* Si vacancy near the SiO2/Si0.75Ge0.25(110) interface (Si0.75Ge0.25 strained to Si), 6.7 Å into Si0.75Ge0.25 from interface no. 1, site having 2 Ge and 2 Si atoms as bonding partners: HISS (remark: one site in one model; shallow levels aren't counted) thermodynamically stable charge state for E_F at the Si0.75Ge0.25 valence band maximum 0.00 e, thermodynamically stable charge state at E_F = E_CBM in Si0.75Ge0.25 -2 e
* Pt on Si's site near the interface of pseudomorphic Si0.75Ge0.25 on Si(001), 2.1 Å into the Si0.75Ge0.25 from interface 1, at a site bonded to 4 Si: DFT-HSE06 (remark: one site in one model; shallow levels aren't counted) thermodynamically stable charge state for E_F at the Si0.75Ge0.25 valence band maximum 0.00 e, thermodynamically stable charge state at E_F = E_CBM in Si0.75Ge0.25 -1 e
* S_Si associated with H near the HfO2/SiO2/Si0.75Ge0.25(001) interface, Si0.75Ge0.25 strained to Si, depth 2.5 Å in Si0.75Ge0.25 from interface 1, upper Si0.75Ge0.25(001)/SiO2 interface: TASK (remark: one site in one model; shallow levels aren't counted; includes a wider rearrangement of the stack) thermodynamically stable charge state for E_F at the Si0.75Ge0.25 valence band maximum 1 e, thermodynamically stable charge state at E_F = E_CBM in Si0.75Ge0.25 -1 e